| formula | case | functional | remark | total energy minus the combined energy of 0.75 CaTiO3 and 0.25 BaZrO3, each in the perovskite structure [meV per formula unit] |
|---|---|---|---|---|
| perovskite CaTiO3 with 2 Ba for Ca and 2 Zr for Ti in 8 formula units | one quasi-random cell, stress-free | DFT (PBEsol) | not checked against measurements; the perovskite cell's tilts and polarity may come from its cation order | 178.2 |